Simulation summary

DFT (PBE) run on Si2GeO6 [C222, orthorhombic] finished: lattice parameter a = 5.169 angstrom, unit cell dimension b = 9.104 angstrom, lattice parameter c = 5.699 angstrom, D_calc = 2.784 g cm⁻³, mean nearest-neighbour distance = 1.638 angstrom, average distance between Si and its 4 nearest neighbours = 1.625 angstrom
DFT (PBE) run on Cs3K2Cl5(110) slab [P4/mmm, tetragonal], 11.5 Å film finished: mean nearest-neighbour distance = 3.370 angstrom, extent of the slab's atomic coordinates along the surface normal = 9.079 angstrom, shortest interatomic distance = 3.137 angstrom
PBE+D3(BJ) run on CdZnSSe(11-20) slab [R3m, rhombohedral], 10.0 Å film (remark: doubtful: it includes the strain energy of another functional's geometry) finished: surface energy γ = 0.51 J/m^2
PBE+D3(BJ) run on GaAl2As3(100) slab [Imm2, orthorhombic], 6.1 Å film finished: conduction band minimum below the vacuum level = 4.90 eV
optB88-vdW run on Ti2V2CN(100) slab [C2/m, monoclinic], 6.8 Å film finished: density of electronic states g(E) within roughly 0.2 eV on either side of the Fermi level = 0.868 states/eV per atom, DOS spin polarization near EF = 12.62 %, largest local magnetic moment (spin contribution) = 1.019 Bohr magnetons
r2SCAN meta-GGA run on CrTi3ZrN5(110) slab [I4mm, tetragonal], 4.3 Å film (remark: doubtful: the result may owe much to the strain of another method's geometry) finished: WF = 2.52 eV
r2SCAN meta-GGA run on TiW3(100) slab [C2/m, monoclinic], 8.9 Å film finished: surface energy γ = 3.17 J/m^2
DFT-LDA run on gallium nitride, (110)-oriented slab, about 8 Å thick, with B for the outermost Ga finished: calculated energy band gap = 1.30 eV
DFT (PBEsol) run on C3Si2 [R3m, rhombohedral], neutral C vacancy (V_{C}) (site 3 of 6), 40-atom cell, Si-rich finished: E_f = 1.50 eV
GFN1-xTB (tight binding) run on PtCoNi2Si4 [Pm, monoclinic] (remark: doubtful: it relaxed to a cell whose proportions differ from the given one's by over 8%) finished: average volume per atom = 14.0 Å^3/atom
DFT (PBE) run on Bi4PO4Cl [C2/m], (010) surface, 3.8 Å film finished: calculated minimum direct band gap = 1.111 eV
r2SCAN meta-GGA run on Ge3SiO8 [C2, monoclinic], substitutional Sb impurity at the Ge site (Sb_{Ge}) (site 2 of 2), 1 in 6 finished: lattice parameter a = 7.253 angstrom, unit cell dimension b = 6.910 angstrom, lattice parameter c = 7.424 angstrom, average bond length at the dopant site (4 nearest neighbors) = 1.976 angstrom, relative change in mean atomic volume = 6.605 %
PET-OMAD-S (machine-learned potential) run on HfGe3Se6S2, free-standing 2D crystal (remark: doubtful: the cell and its end members may not have kept one structure) finished: mixing energy relative to isostructural Ge2Se3S and Hf2Se3S sheets = 77.44 meV per atom
PBE0@PBE run on Rb2ClBr(110) slab [P4/mmm, tetragonal], 5.8 Å film finished: conduction band minimum below the vacuum level = 0.98 eV
DFT (PBEsol) run on NbMoAs2(11-20) slab [P-6m2, hexagonal], 9.5 Å film finished: WF = 4.37 eV
DFT (PBEsol) run on GaAlPAs [P3m1, trigonal], neutral As interstitial (As_{i}), 36-atom cell finished: calculated gap between the highest occupied and lowest unoccupied levels = 0.000 eV